Computed values

Formula, System, Theory, Remark, Result
"initially bare 4H-SiC(11-20), after adsorbing 11.2 HCl per nm²", "removal of one surface atom as SiCl4(g), 1.07 nm² cell", RPBE//r2SCAN+rVV10, "not checked against measurements; a rebuilt layer, which a real surface needn't reach; an upper bound", "minimum removal energy over the sites sampled, any ligands coming from the surface 1.08 eV"
the reaction SiH3CH3* → SiH2CH3* + H* on Si-terminated Mo3Si(110) precovered with 8.9 Si per nm², 1.35 nm² cell, harmonic transition-state theory on RPBE//rev-vdW-DF2, "the barrier may be too low, as DFT didn't follow the whole path; the reactant is unbound in this method, so this means little", "200 °C forward rate constant, log10(k/s⁻¹) 5.7; 300 °C forward rate constant, log10(k/s⁻¹) 6.7; 400 °C forward rate constant, log10(k/s⁻¹) 7.5"